Relaxed structures from a DFT study of an O vacancy holding one H in amorphous In-W-Zn oxide (In:W:Zn = 3:1:2)

They can include metastable forms and reference structures, such as a clean host or a free molecule. Learned potentials proposed many of the starting structures, and made any amorphous part.

A periodic cell (HIn30O94W10Zn20, charge +1), relaxed in HSE06:
155
Lattice="12.5461 0 0 0 12.5461 0 0 0 12.5461" pbc="T T T"
W 0.725 5.806 0.03
O 11.558 6.918 0.046
O 3.83 8.504 0.048
O 11.485 1.48 0.164
O 6.759 3.567 0.153
O 4.291 0.66 0.304
O 9.519 8.563 0.422
O 12.404 4.387 0.497
O 7.491 11.162 0.543
W 5.454 1.997 0.636
Zn 6.47 5.373 0.731
O 1.691 2.046 0.755
H 11.042 6.697 0.841
O 11.389 10.653 0.856
In 1.94 8.778 1.048
O 1.663 11.01 1.1
O 4.815 6.235 1.331
O 4.962 10.49 1.298
O 9.574 0.124 1.43
O 9.665 2.857 1.448
O 7.229 8.659 1.441
O 4.516 3.253 1.499
O 1.265 6.738 1.495
In 5.115 8.277 1.861
O 6.368 1.253 1.984
W 10.621 1.406 1.984
O 7.81 5.817 2.084
O 12.232 0.171 2.227
Zn 9.265 4.526 2.155
In 8.924 7.582 2.208
O 0.124 8.992 2.289
In 6.322 11.761 2.315
W 1.459 2.451 2.445
W 12.361 10.901 2.518
In 3.2 11.102 2.506
O 10.525 6.275 2.58
O 2.199 4.035 2.679
Zn 4.246 4.84 2.668
O 3.279 8.904 2.791
O 12.27 2.709 2.881
Zn 12.345 7.241 2.99
O 2.237 1.205 3.422
O 4.606 12.025 3.541
O 1.322 10.982 3.686
O 10.254 1.42 3.754
O 5.928 7.47 3.765
O 11.182 10.859 3.808
O 9.041 8.679 3.921
O 7.203 10.9 3.945
O 5.642 4.202 4.115
O 8.86 4.212 4.066
O 3.432 5.897 4.139
In 7.211 5.601 4.269
Zn 1.679 5.064 4.37
Zn 6.648 9.132 4.44
O 12.522 6.05 4.48
O 7.364 1.374 4.73
In 10.52 5.487 4.691
In 3.667 7.876 4.714
Zn 5.713 2.348 4.842
Zn 12.182 2.571 5.105
In 9.031 2.447 5.266
O 1.494 3.222 5.336
O 8.865 6.534 5.428
O 1.763 8.354 5.373
O 4.835 9.528 5.434
In 4.656 11.654 5.543
In 7.892 12.055 5.509
O 0.086 0.781 5.585
O 4.282 1.239 5.641
Zn 4.712 5.227 5.581
In 2.149 1.132 5.656
O 11.063 7.989 5.718
W 9.379 8.572 5.707
In 11.131 11.918 5.745
O 10.803 3.701 5.83
In 1.361 10.256 5.761
O 9.379 10.365 5.97
O 7.451 8.483 6.174
O 9.544 0.522 6.324
Zn 0.547 7.177 6.274
O 1.8 5.586 6.378
O 2.727 11.659 6.385
O 6.769 5.012 6.526
O 3.88 3.846 6.64
O 4.443 6.989 6.616
O 12.164 10.485 6.718
O 6.293 11.724 6.796
O 6.269 2.448 7.159
W 2.147 4.04 7.186
In 5.631 8.729 7.269
Zn 7.854 6.663 7.361
Zn 4.433 1.816 7.535
O 8.762 2.732 7.468
O 2.387 2.077 7.661
O 0.354 3.681 7.818
O 9.449 8.077 7.758
W 7.101 3.801 7.984
In 10.592 3.796 7.96
O 0.454 7.078 8.226
O 8.587 5.074 8.285
O 4.696 10.286 8.309
In 4.368 6.145 8.517
Zn 11.131 7.368 8.547
In 9.442 0.834 8.572
O 6.298 7.255 8.597
O 1.563 9.748 8.646
O 10.264 11.465 8.641
O 1 12.383 8.598
O 7.262 10.04 8.68
In 2.855 11.389 8.661
O 4.582 0.286 8.825
O 5.556 4.503 8.832
O 2.602 4.761 8.817
W 6.158 11.504 8.797
O 7.453 0.195 8.885
In 12.253 10.789 8.855
O 11.087 2.009 8.958
In 0.681 1.788 9.06
O 11.018 5.458 9.14
In 9.279 9.738 9.093
Zn 0.452 5.133 9.299
O 7.421 3.21 9.757
In 1.552 8.071 9.782
O 11.148 8.937 9.842
O 3.438 7.224 9.989
In 9.281 5.662 10.359
Zn 7.06 7.042 10.357
O 0.599 3.413 10.521
O 5.912 11.334 10.631
O 2.071 1.139 10.745
Zn 4.088 0.695 10.766
Zn 5.787 3.947 10.75
O 0.692 6.326 10.848
O 3.209 11.246 10.836
O 9.184 0.709 10.941
O 12.216 11.363 10.977
O 9.142 10.374 11.23
O 4.402 2.722 11.282
O 9.846 3.922 11.344
O 6.862 8.8 11.333
Zn 7.52 12.269 11.341
O 5.87 5.854 11.358
In 8.353 2.588 11.627
In 2.389 3.055 11.554
Zn 11.544 3.077 11.606
O 1.007 8.831 11.728
O 6.664 1.333 11.819
In 1.492 11.939 11.751
In 4.003 6.557 11.89
In 11.493 9.069 11.942
Zn 4.525 10.333 11.91
In 10.626 12.202 11.988
O 2.462 5.093 12.292
W 7.978 9.534 12.472
